DFT results

the reaction SiH2I2* → SiH2I* + I* on Si-terminated tetragonal WSi2(112) precovered with 12.9 O per nm², 1.24 nm² cell | harmonic transition-state theory on r2SCAN+rVV10//rev-vdW-DF2 (remark: the same calculation in rev-vdW-DF2 missed its lab check on clean surfaces' barriers; the surface itself rearranges; may include a further rebuilding of the surface; only an estimate, as no saddle converged) | log10 of the reverse reaction rate per site in s⁻¹ at unit coverages and 300 °C: -1.5 | log10 γ (reaction probability per gas-phase collision with the surface, no blocking by the layer, 300 °C): -11.4
baddeleyite (zirconia), Si–Ca complex (SiZr–CaZr), charge -1, spin 1/2, about C1 symmetry, nucleus: Zr with 7 O at 2.07 to 2.26 Å, 2.26 Å from the atom with the most spin | HSE06 (remark: this charge is never the stable one) | C_Q(⁹¹Zr): -34.6 MHz | nuclear quadrupole coupling asymmetry η: 0.19 | Voronoi spin population of the atom: -0.016 electrons | net s-electron spin within the atom's projector augmented-wave sphere: -0.002 electrons | p contribution to the site's PAW-sphere spin magnetisation: -0.001 electrons | d-orbital spin population in the atom's PAW sphere: -0.011 electrons